DFT results

| Formula | Symmetry | System | Method | Remark | Result |
|---|---|---|---|---|---|
| Ni2Pt4VTa | No. 21 | - | r2SCAN meta-GGA | - | density of states within about 0.2 eV of the Fermi level 0.573 states/eV per atom; spin polarisation near the Fermi level 33.12 %; largest spin moment on one atom 1.250 μB |
| Fe3Pd | Cmmm | - | DFT (PBEsol) | - | density of states within about 0.2 eV of the Fermi level 0.900 states/eV per atom; mean Fermi velocity 3.229 10⁵ m/s; spin polarisation near the Fermi level -27.88 %; largest spin moment on one atom 2.670 μB; magnetocrystalline anisotropy (positive for an easy axis) 0.085 meV/atom; magnetocrystalline anisotropy per volume (positive for an easy axis) 1.101 MJ/m³ |
| NiRu4Si5 | No. 12 | - | DFT (PBEsol) | - | density of states within about 0.2 eV of the Fermi level 0.533 states/eV per atom |
| Al3AuIn3Ge2 | No. 189 | (10-10) plane strained biaxially by -1.2% | HSE06 hybrid DFT | doubtful | density of states within about 0.2 eV of the Fermi level 0.301 states/eV per atom |
| TiMo7 | Cmmm | -3% biaxial strain in the (100) plane | AM05 | - | density of states within about 0.2 eV of the Fermi level 0.700 states/eV per atom |
| L21 AlCo2Mn | - | (001) plane strained biaxially by +1.5% | DFT-LDA | - | density of states within about 0.2 eV of the Fermi level 0.572 states/eV per atom; mean Fermi velocity 1.475 10⁵ m/s; spin polarisation near the Fermi level 84.99 %; largest spin moment on one atom 2.478 μB; magnetocrystalline anisotropy (positive for an easy axis) -0.033 meV/atom; magnetocrystalline anisotropy per volume (positive for an easy axis) -0.475 MJ/m³ |
| NbRu4C3N2 | No. 166 | - | r2SCAN meta-GGA | - | density of states within about 0.2 eV of the Fermi level 0.689 states/eV per atom |
| WTa3CN2 | No. 44 | - | DFT-LDA | - | density of states within about 0.2 eV of the Fermi level 0.317 states/eV per atom |